Relaxed structures from a DFT study of a Si vacancy near the interface of pseudomorphic Ge on Si(001)

They can include metastable forms and reference structures, such as a clean host or a free molecule. Learned potentials proposed many of the starting structures, and made any amorphous part.

A periodic cell (Ge120Si119, charge -1, net moment 1 μB), relaxed in r2SCAN:
239
Lattice="12.174 0 0 0 12.174 0 0 0 33.8162" pbc="T T T"
Ge 7.909 0.617 0.708
Ge 11.561 1.835 0.709
Ge 3.039 3.052 0.708
Ge 6.692 4.269 0.709
Ge 10.344 5.486 0.709
Ge 1.822 6.704 0.709
Ge 5.474 7.922 0.708
Ge 9.126 9.139 0.709
Ge 0.604 10.357 0.709
Ge 4.256 11.574 0.709
Ge 12.17 0.009 2.175
Ge 3.648 1.227 2.174
Ge 7.3 2.442 2.173
Ge 10.952 3.66 2.175
Ge 2.43 4.878 2.174
Ge 6.083 6.095 2.173
Ge 9.736 7.312 2.173
Ge 1.212 8.531 2.173
Ge 4.864 9.748 2.172
Ge 8.517 10.966 2.174
Ge 1.822 0.619 3.632
Ge 5.474 1.835 3.631
Ge 9.125 3.05 3.632
Ge 0.604 4.269 3.632
Ge 4.257 5.486 3.63
Ge 7.91 6.703 3.631
Ge 11.561 7.922 3.632
Ge 3.038 9.14 3.631
Ge 6.691 10.357 3.63
Ge 10.344 11.574 3.632
Ge 6.082 0.008 5.092
Ge 9.735 1.225 5.095
Ge 1.213 2.444 5.095
Ge 4.866 3.661 5.093
Ge 8.516 4.876 5.092
Ge 12.17 6.095 5.093
Ge 3.647 7.313 5.089
Ge 7.301 8.531 5.089
Ge 10.952 9.748 5.092
Ge 2.432 10.967 5.092
Ge 5.474 7.922 6.546
Ge 7.907 0.615 6.553
Ge 11.561 1.835 6.556
Ge 3.041 3.054 6.553
Ge 6.69 4.27 6.555
Ge 10.342 5.484 6.55
Ge 1.823 6.703 6.551
Ge 9.125 9.14 6.551
Ge 0.606 10.359 6.551
Ge 4.258 11.574 6.555
Ge 12.169 0.007 8.016
Ge 3.647 1.227 8.015
Ge 7.301 2.442 8.014
Ge 10.953 3.662 8.016
Ge 2.434 4.88 8.016
Ge 6.08 6.101 8.012
Ge 9.731 7.311 8.008
Ge 1.217 8.532 8.008
Ge 4.869 9.743 8.011
Ge 8.514 10.964 8.016
Ge 1.823 0.616 9.476
Ge 5.474 1.835 9.476
Ge 9.125 3.054 9.476
Ge 0.608 4.267 9.476
Ge 4.258 5.49 9.479
Ge 7.902 6.715 9.471
Ge 11.561 7.922 9.459
Ge 3.046 9.129 9.471
Ge 6.69 10.353 9.479
Ge 10.34 11.576 9.476
Ge 6.074 0.006 10.938
Ge 9.739 1.231 10.939
Ge 1.21 2.439 10.939
Ge 4.875 3.663 10.939
Ge 8.509 4.889 10.925
Ge 0 6.105 10.923
Ge 3.646 7.309 10.95
Ge 10.948 9.739 10.923
Ge 2.439 10.954 10.925
Ge 7.302 8.535 10.95
Ge 7.904 0.623 12.397
Ge 11.561 1.835 12.41
Ge 3.045 3.047 12.396
Ge 6.7 4.272 12.406
Ge 10.336 5.517 12.368
Ge 1.815 6.691 12.406
Ge 5.474 7.922 12.413
Ge 9.133 9.153 12.407
Ge 0.612 10.326 12.368
Ge 4.25 11.57 12.405
Ge 10.93 3.701 13.822
Ge 0.018 12.142 13.822
Ge 3.641 1.226 13.868
Ge 7.309 2.442 13.869
Ge 2.406 4.851 13.866
Ge 6.074 6.087 13.874
Ge 9.735 7.321 13.863
Ge 1.213 8.522 13.864
Ge 4.874 9.757 13.874
Ge 8.543 10.993 13.868
Ge 1.786 0.649 15.325
Ge 5.475 1.834 15.328
Ge 9.165 3.02 15.327
Ge 0.571 4.212 15.331
Ge 4.228 5.47 15.324
Ge 7.912 6.689 15.327
Ge 11.561 7.921 15.334
Ge 3.037 9.153 15.327
Ge 6.721 10.373 15.325
Ge 10.379 11.633 15.333
Ge 6.232 0.061 16.792
Ge 10.192 1.389 16.834
Ge 0.759 2.281 16.829
Ge 4.716 3.607 16.791
Ge 8.49 4.839 16.778
Ge 12.126 6.057 16.778
Ge 3.627 7.31 16.779
Ge 7.321 8.533 16.779
Ge 10.996 9.786 16.778
Ge 2.458 11.004 16.778
Si 8.162 0.696 18.157
Si 2.786 2.972 18.156
Si 6.62 4.23 18.165
Si 10.346 5.352 18.223
Si 1.781 6.712 18.174
Si 5.474 7.921 18.168
Si 9.167 9.13 18.174
Si 0.602 10.489 18.223
Si 4.328 11.611 18.165
Si 12.112 0.247 19.47
Si 3.61 1.227 19.523
Si 7.337 2.441 19.523
Si 11.007 3.419 19.469
Si 2.366 4.858 19.52
Si 6.067 6.08 19.516
Si 9.751 7.262 19.506
Si 1.197 8.579 19.506
Si 4.881 9.761 19.516
Si 8.582 10.984 19.52
Si 1.784 0.599 20.882
Si 5.473 1.834 20.852
Si 9.162 3.068 20.882
Si 0.542 4.243 20.875
Si 4.228 5.467 20.859
Si 7.91 6.692 20.869
Si 11.561 7.921 20.876
Si 3.037 9.149 20.87
Si 6.719 10.374 20.86
Si 10.405 11.597 20.877
Si 6.078 0.011 22.228
Si 9.727 1.224 22.241
Si 1.221 2.443 22.241
Si 4.87 3.656 22.228
Si 8.521 4.877 22.243
Si 12.165 6.088 22.235
Si 3.639 7.308 22.22
Si 7.309 8.533 22.22
Si 10.956 9.752 22.236
Si 2.426 10.965 22.243
Si 7.903 0.618 23.597
Si 11.561 1.834 23.595
Si 3.044 3.05 23.596
Si 6.691 4.272 23.595
Si 10.342 5.494 23.602
Si 1.818 6.703 23.593
Si 5.474 7.92 23.577
Si 9.129 9.138 23.593
Si 0.606 10.347 23.603
Si 4.257 11.569 23.595
Si 12.169 0.007 24.956
Si 3.652 1.223 24.957
Si 7.296 2.444 24.957
Si 10.953 3.661 24.956
Si 2.436 4.879 24.954
Si 6.08 6.1 24.952
Si 9.732 7.316 24.962
Si 1.216 8.525 24.962
Si 4.868 9.742 24.952
Si 8.512 10.962 24.955
Si 1.822 0.615 26.316
Si 5.474 1.834 26.32
Si 9.126 3.052 26.316
Si 0.607 4.27 26.315
Si 4.257 5.491 26.318
Si 7.905 6.704 26.318
Si 11.561 7.921 26.321
Si 3.042 9.137 26.318
Si 6.691 10.35 26.318
Si 10.341 11.572 26.315
Si 6.083 0.005 27.678
Si 9.734 1.224 27.677
Si 1.214 2.443 27.677
Si 4.865 3.662 27.678
Si 8.515 4.877 27.678
Si 12.17 6.094 27.68
Si 3.648 7.314 27.683
Si 7.3 8.527 27.683
Si 10.952 9.748 27.679
Si 2.433 10.965 27.678
Si 7.909 0.615 29.039
Si 11.561 1.834 29.037
Si 3.039 3.053 29.039
Si 6.691 4.268 29.041
Si 10.343 5.485 29.039
Si 1.821 6.704 29.041
Si 5.474 7.921 29.044
Si 9.127 9.137 29.041
Si 0.605 10.356 29.039
Si 4.257 11.573 29.041
Si 12.17 0.009 30.4
Si 3.648 1.226 30.401
Si 7.3 2.441 30.401
Si 10.952 3.659 30.4
Si 2.43 4.878 30.402
Si 6.083 6.094 30.403
Si 9.736 7.311 30.402
Si 1.212 8.531 30.402
Si 4.865 9.748 30.403
Si 8.518 10.964 30.402
Si 1.822 0.618 31.763
Si 5.474 1.834 31.764
Si 9.126 3.05 31.763
Si 0.604 4.269 31.763
Si 4.256 5.486 31.765
Si 7.909 6.703 31.765
Si 11.561 7.921 31.765
Si 3.039 9.139 31.764
Si 6.692 10.356 31.764
Si 10.344 11.573 31.763
Si 6.082 0.008 33.121
Si 9.735 1.225 33.12
Si 1.213 2.443 33.12
Si 4.866 3.66 33.121
Si 8.518 4.877 33.12
Si 12.17 6.095 33.121
Si 3.648 7.312 33.121
Si 7.301 8.53 33.121
Si 10.952 9.748 33.121
Si 2.43 10.966 33.12

A periodic cell (Ge120Si119, charge -1, net moment 1 μB), relaxed in r2SCAN:
239
Lattice="12.174 0 0 0 12.174 0 0 0 33.8162" pbc="T T T"
Ge 7.916 0.601 0.71
Ge 11.568 1.818 0.709
Ge 3.046 3.036 0.71
Ge 6.698 4.254 0.709
Ge 10.35 5.471 0.71
Ge 1.828 6.689 0.709
Ge 5.48 7.907 0.71
Ge 9.133 9.123 0.709
Ge 0.611 10.341 0.71
Ge 4.263 11.558 0.709
Ge 3.654 1.21 2.174
Ge 7.307 2.428 2.173
Ge 10.959 3.644 2.174
Ge 2.436 4.863 2.173
Ge 6.088 6.08 2.173
Ge 9.741 7.298 2.174
Ge 1.22 8.515 2.175
Ge 4.871 9.733 2.174
Ge 8.524 10.948 2.174
Ge 0.002 12.166 2.175
Ge 1.828 0.601 3.632
Ge 5.481 1.818 3.631
Ge 9.133 3.035 3.631
Ge 0.611 4.254 3.632
Ge 4.262 5.472 3.631
Ge 7.914 6.689 3.631
Ge 11.567 7.906 3.632
Ge 3.046 9.125 3.633
Ge 6.698 10.341 3.632
Ge 10.349 11.556 3.633
Ge 9.74 1.208 5.093
Ge 1.22 2.427 5.093
Ge 4.871 3.645 5.09
Ge 8.525 4.863 5.09
Ge 0.002 6.08 5.093
Ge 3.656 7.299 5.093
Ge 7.306 8.514 5.093
Ge 10.959 9.731 5.096
Ge 2.437 10.95 5.096
Ge 6.09 12.167 5.093
Ge 6.698 4.254 6.546
Ge 7.914 0.601 6.556
Ge 11.566 1.816 6.551
Ge 3.047 3.035 6.552
Ge 10.349 5.472 6.552
Ge 1.83 6.691 6.551
Ge 5.481 7.906 6.556
Ge 9.131 9.121 6.553
Ge 0.611 10.341 6.556
Ge 4.264 11.56 6.554
Ge 3.658 1.212 8.017
Ge 7.304 2.432 8.012
Ge 10.955 3.643 8.008
Ge 2.44 4.864 8.008
Ge 6.092 6.075 8.012
Ge 9.738 7.296 8.017
Ge 1.219 8.513 8.017
Ge 4.871 9.733 8.015
Ge 8.525 10.948 8.015
Ge 0.003 12.168 8.017
Ge 1.832 0.599 9.476
Ge 5.482 1.823 9.48
Ge 9.125 3.047 9.472
Ge 0.611 4.254 9.459
Ge 4.27 5.461 9.471
Ge 7.914 6.685 9.48
Ge 11.564 7.908 9.476
Ge 3.047 9.121 9.476
Ge 6.698 10.341 9.476
Ge 10.349 11.56 9.476
Ge 9.733 1.221 10.925
Ge 1.224 2.437 10.923
Ge 12.172 6.07 10.923
Ge 3.663 7.286 10.926
Ge 7.298 8.512 10.939
Ge 10.963 9.737 10.939
Ge 2.434 10.945 10.939
Ge 6.098 12.169 10.939
Ge 4.87 3.641 10.95
Ge 8.526 4.867 10.951
Ge 7.923 0.605 12.406
Ge 11.56 1.849 12.368
Ge 3.039 3.023 12.407
Ge 6.698 4.254 12.414
Ge 10.357 5.485 12.408
Ge 1.836 6.658 12.368
Ge 5.473 7.902 12.406
Ge 9.128 9.129 12.397
Ge 0.611 10.341 12.41
Ge 4.269 11.553 12.397
Ge 12.154 0.034 13.822
Ge 1.242 8.474 13.822
Ge 3.63 1.183 13.867
Ge 7.298 2.419 13.875
Ge 10.959 3.653 13.864
Ge 2.437 4.854 13.864
Ge 6.098 6.089 13.875
Ge 9.767 7.326 13.868
Ge 4.864 9.733 13.868
Ge 8.532 10.949 13.869
Ge 1.795 0.543 15.332
Ge 5.451 1.802 15.325
Ge 9.135 3.022 15.328
Ge 0.611 4.254 15.335
Ge 4.261 5.486 15.328
Ge 7.944 6.706 15.325
Ge 11.602 7.965 15.333
Ge 3.009 9.155 15.325
Ge 6.698 10.341 15.329
Ge 10.388 11.527 15.326
Ge 9.714 1.172 16.779
Ge 1.176 2.389 16.779
Ge 4.851 3.642 16.78
Ge 8.544 4.866 16.78
Ge 0.045 6.119 16.779
Ge 3.681 7.336 16.779
Ge 7.456 8.568 16.793
Ge 11.414 9.896 16.833
Ge 1.982 10.787 16.83
Ge 5.939 12.113 16.792
Si 7.843 0.563 18.165
Si 11.569 1.685 18.223
Si 3.005 3.044 18.175
Si 6.697 4.254 18.169
Si 10.39 5.463 18.175
Si 1.826 6.822 18.224
Si 5.552 7.944 18.166
Si 9.386 9.203 18.157
Si 4.009 11.479 18.157
Si 3.589 1.19 19.52
Si 7.29 2.413 19.517
Si 10.974 3.595 19.507
Si 2.42 4.912 19.507
Si 6.104 6.094 19.517
Si 9.805 7.317 19.521
Si 1.162 8.753 19.471
Si 4.833 9.733 19.524
Si 8.561 10.948 19.524
Si 0.056 11.928 19.47
Si 1.765 0.576 20.876
Si 5.451 1.8 20.86
Si 9.133 3.026 20.87
Si 0.61 4.253 20.877
Si 4.261 5.482 20.87
Si 7.943 6.707 20.861
Si 11.629 7.93 20.877
Si 3.008 9.106 20.883
Si 6.697 10.341 20.853
Si 10.385 11.575 20.883
Si 9.744 1.21 22.244
Si 1.215 2.421 22.235
Si 4.862 3.641 22.221
Si 8.532 4.866 22.221
Si 0.005 6.085 22.236
Si 3.65 7.298 22.244
Si 7.301 8.518 22.229
Si 10.95 9.731 22.241
Si 2.444 10.95 22.241
Si 6.093 12.163 22.229
Si 7.914 0.606 23.596
Si 11.565 1.827 23.603
Si 3.041 3.036 23.593
Si 6.697 4.254 23.577
Si 10.353 5.471 23.594
Si 1.829 6.68 23.603
Si 5.48 7.902 23.596
Si 9.126 9.125 23.597
Si 0.61 10.341 23.596
Si 4.267 11.557 23.597
Si 3.659 1.212 24.955
Si 7.302 2.433 24.953
Si 10.956 3.649 24.963
Si 2.439 4.858 24.963
Si 6.092 6.075 24.953
Si 9.735 7.295 24.955
Si 1.218 8.514 24.957
Si 4.875 9.73 24.958
Si 8.519 10.951 24.958
Si 0.002 12.168 24.957
Si 1.83 0.603 26.316
Si 5.48 1.825 26.319
Si 9.129 3.037 26.319
Si 0.61 4.254 26.322
Si 4.266 5.47 26.319
Si 7.914 6.683 26.319
Si 11.564 7.905 26.315
Si 3.046 9.122 26.317
Si 6.697 10.341 26.321
Si 10.349 11.559 26.317
Si 9.738 1.21 27.679
Si 1.219 2.427 27.68
Si 4.871 3.647 27.683
Si 8.523 4.861 27.683
Si 0.001 6.081 27.68
Si 3.656 7.298 27.679
Si 7.306 8.512 27.679
Si 10.957 9.732 27.677
Si 2.438 10.95 27.677
Si 6.088 12.169 27.679
Si 7.914 0.601 29.042
Si 11.566 1.818 29.04
Si 3.044 3.037 29.042
Si 6.697 4.254 29.044
Si 10.351 5.47 29.042
Si 1.829 6.689 29.039
Si 5.481 7.906 29.042
Si 9.132 9.122 29.04
Si 0.61 10.341 29.038
Si 4.262 11.56 29.04
Si 3.654 1.211 30.403
Si 7.306 2.427 30.404
Si 10.959 3.644 30.403
Si 2.436 4.864 30.403
Si 6.089 6.081 30.404
Si 9.741 7.297 30.403
Si 1.22 8.516 30.401
Si 4.872 9.733 30.402
Si 8.523 10.948 30.402
Si 0.001 12.166 30.401
Si 1.827 0.602 31.764
Si 5.48 1.819 31.765
Si 9.133 3.036 31.765
Si 0.611 4.254 31.765
Si 4.262 5.472 31.765
Si 7.915 6.689 31.765
Si 11.568 7.906 31.764
Si 3.045 9.124 31.763
Si 6.697 10.341 31.765
Si 10.35 11.557 31.764
Si 9.742 1.209 33.121
Si 1.22 2.427 33.121
Si 4.871 3.645 33.121
Si 8.524 4.863 33.121
Si 0.002 6.08 33.121
Si 3.654 7.298 33.121
Si 7.306 8.515 33.121
Si 10.959 9.732 33.121
Si 2.436 10.95 33.121
Si 6.089 12.167 33.122

A periodic cell (Ge120Si119), relaxed in r2SCAN:
239
Lattice="12.174 0 0 0 12.174 0 0 0 33.8162" pbc="T T T"
Ge 7.911 0.608 0.709
Ge 11.564 1.827 0.711
Ge 3.045 3.044 0.711
Ge 6.694 4.261 0.71
Ge 10.346 5.479 0.71
Ge 1.827 6.697 0.71
Ge 5.478 7.914 0.71
Ge 9.128 9.131 0.711
Ge 0.609 10.349 0.711
Ge 4.262 11.567 0.709
Ge -0.001 0.001 2.179
Ge 3.652 1.218 2.179
Ge 7.301 2.433 2.179
Ge 10.955 3.652 2.178
Ge 2.435 4.87 2.178
Ge 6.086 6.088 2.178
Ge 9.737 7.305 2.179
Ge 1.218 8.523 2.178
Ge 4.871 9.742 2.179
Ge 8.52 10.958 2.179
Ge 1.826 0.609 3.64
Ge 5.477 1.824 3.643
Ge 9.128 3.044 3.639
Ge 0.608 4.261 3.638
Ge 4.261 5.478 3.64
Ge 7.911 6.696 3.641
Ge 11.565 7.914 3.639
Ge 3.045 9.131 3.64
Ge 6.696 10.35 3.643
Ge 10.346 11.566 3.64
Ge 6.086 0 5.113
Ge 9.737 1.219 5.105
Ge 1.218 2.436 5.104
Ge 4.87 3.653 5.106
Ge 8.519 4.87 5.105
Ge -0.001 6.087 5.102
Ge 3.653 7.304 5.105
Ge 7.302 8.522 5.106
Ge 10.954 9.739 5.104
Ge 2.435 10.956 5.105
Ge 7.913 0.615 6.574
Ge 11.564 1.827 6.565
Ge 3.044 3.042 6.569
Ge 6.694 4.262 6.573
Ge 10.346 5.481 6.565
Ge 1.826 6.693 6.566
Ge 5.478 7.912 6.573
Ge 9.128 9.132 6.569
Ge 0.608 10.347 6.565
Ge 4.259 11.559 6.574
Ge -0.001 0 8.028
Ge 3.654 1.216 8.034
Ge 7.308 2.443 8.044
Ge 10.956 3.656 8.028
Ge 2.433 4.869 8.033
Ge 6.086 6.087 8.041
Ge 9.738 7.305 8.033
Ge 1.216 8.518 8.028
Ge 4.864 9.731 8.044
Ge 8.518 10.958 8.034
Ge 1.825 0.607 9.491
Ge 5.479 1.824 9.502
Ge 9.138 3.056 9.505
Ge 0.605 4.261 9.494
Ge 4.256 5.477 9.502
Ge 7.916 6.696 9.502
Ge 11.567 7.913 9.494
Ge 3.034 9.117 9.505
Ge 6.693 10.349 9.501
Ge 10.347 11.567 9.491
Ge 6.086 0 10.971
Ge 9.742 1.219 10.957
Ge 1.21 2.433 10.954
Ge 4.868 3.65 10.964
Ge 8.539 4.885 10.981
Ge 12.172 6.087 10.964
Ge 3.632 7.287 10.981
Ge 7.304 8.523 10.964
Ge 10.961 9.741 10.954
Ge 2.429 10.954 10.956
Ge 7.925 0.603 12.424
Ge 11.564 1.821 12.424
Ge 3.029 3.044 12.42
Ge 6.703 4.258 12.417
Ge 5.469 7.914 12.417
Ge 9.143 9.129 12.419
Ge 0.608 10.352 12.423
Ge 4.247 11.57 12.424
Ge 10.367 5.504 12.459
Ge 1.804 6.667 12.46
Ge -0.001 -0.001 13.898
Ge 3.617 1.221 13.886
Ge 7.307 2.429 13.879
Ge 10.958 3.644 13.895
Ge 2.396 4.82 13.935
Ge 6.086 6.086 13.868
Ge 9.774 7.351 13.933
Ge 1.214 8.528 13.895
Ge 4.865 9.743 13.878
Ge 8.555 10.953 13.886
Ge 5.459 1.831 15.308
Ge 9.131 3.041 15.348
Ge 4.257 5.469 15.325
Ge 7.915 6.703 15.325
Ge 3.042 9.13 15.346
Ge 6.712 10.342 15.308
Ge 1.805 0.607 15.383
Ge 0.569 4.169 15.433
Ge 11.602 7.999 15.429
Ge 10.368 11.564 15.383
Ge 6.085 -0.001 16.736
Ge 9.744 1.222 16.838
Ge 4.831 3.637 16.785
Ge 8.502 4.871 16.787
Ge -0.001 6.086 16.805
Ge 3.671 7.301 16.787
Ge 7.34 8.536 16.785
Ge 2.429 10.948 16.836
Ge 1.082 2.288 16.988
Ge 11.089 9.878 16.981
Si 7.87 0.612 18.152
Si 3.006 3.011 18.2
Si 6.667 4.254 18.179
Si 10.335 5.465 18.183
Si 1.838 6.708 18.183
Si 5.505 7.92 18.179
Si 9.166 9.162 18.198
Si 4.3 11.562 18.153
Si 11.417 1.542 18.521
Si 0.75 10.622 18.509
Si 3.641 1.173 19.521
Si 7.276 2.43 19.526
Si 10.912 3.616 19.54
Si 2.42 4.864 19.535
Si 6.086 6.087 19.531
Si 9.753 7.31 19.535
Si 1.261 8.557 19.537
Si 4.897 9.745 19.526
Si 8.531 11.002 19.519
Si 1.716 0.361 20.612
Si 10.457 11.825 20.604
Si 5.457 1.81 20.889
Si 9.078 3.085 20.906
Si 0.583 4.231 20.872
Si 4.259 5.463 20.883
Si 7.914 6.713 20.883
Si 11.591 7.946 20.87
Si 3.094 9.093 20.905
Si 6.717 10.367 20.888
Si 1.172 2.278 22.073
Si 11.005 9.902 22.068
Si 6.087 0.001 22.244
Si 9.725 1.234 22.195
Si 4.852 3.632 22.236
Si 0 6.089 22.227
Si 7.322 8.544 22.236
Si 2.448 10.946 22.195
Si 8.492 4.901 22.258
Si 3.682 7.277 22.257
Si 11.563 1.816 23.546
Si 2.987 2.97 23.508
Si 9.189 9.21 23.504
Si 0.612 10.363 23.545
Si 7.918 0.61 23.581
Si 6.673 4.263 23.605
Si 10.347 5.492 23.589
Si 1.827 6.686 23.589
Si 5.501 7.914 23.604
Si 4.256 11.567 23.582
Si 0 0.002 24.927
Si 3.64 1.213 24.936
Si 7.308 2.436 24.945
Si 10.966 3.648 24.925
Si 2.415 4.821 24.903
Si 9.76 7.357 24.902
Si 1.207 8.53 24.924
Si 4.866 9.742 24.945
Si 8.534 10.964 24.935
Si 6.087 6.089 24.965
Si 1.818 0.607 26.302
Si 5.473 1.826 26.297
Si 9.141 3.044 26.296
Si 0.606 4.254 26.3
Si 4.241 5.457 26.285
Si 7.933 6.721 26.284
Si 11.568 7.923 26.299
Si 3.032 9.133 26.296
Si 6.701 10.351 26.296
Si 10.355 11.57 26.302
Si 8.537 4.884 27.649
Si 3.636 7.294 27.649
Si 6.087 0.001 27.66
Si 9.743 1.22 27.666
Si 1.216 2.433 27.668
Si 4.868 3.651 27.663
Si 0 6.089 27.658
Si 7.305 8.527 27.663
Si 10.958 9.744 27.668
Si 2.43 10.956 27.666
Si 7.913 0.612 29.026
Si 11.566 1.827 29.034
Si 3.043 3.042 29.03
Si 6.704 4.27 29.013
Si 10.353 5.481 29.028
Si 1.821 6.696 29.028
Si 5.47 7.907 29.013
Si 9.13 9.134 29.029
Si 0.608 10.349 29.034
Si 4.26 11.564 29.025
Si 0 0.001 30.398
Si 3.653 1.216 30.393
Si 7.307 2.443 30.385
Si 10.958 3.655 30.395
Si 2.434 4.87 30.392
Si 6.086 6.088 30.385
Si 9.739 7.307 30.392
Si 1.216 8.521 30.395
Si 4.866 9.734 30.385
Si 8.52 10.96 30.393
Si 1.827 0.609 31.76
Si 5.481 1.83 31.753
Si 9.13 3.046 31.757
Si 0.61 4.262 31.761
Si 4.262 5.479 31.755
Si 7.911 6.697 31.755
Si 11.564 7.914 31.761
Si 3.044 9.13 31.757
Si 6.692 10.346 31.753
Si 10.346 11.567 31.761
Si 6.086 0.001 33.113
Si 9.738 1.22 33.119
Si 1.218 2.435 33.12
Si 4.869 3.653 33.117
Si 8.52 4.871 33.117
Si -0.001 6.088 33.12
Si 3.653 7.305 33.117
Si 7.303 8.523 33.117
Si 10.955 9.74 33.12
Si 2.435 10.956 33.119
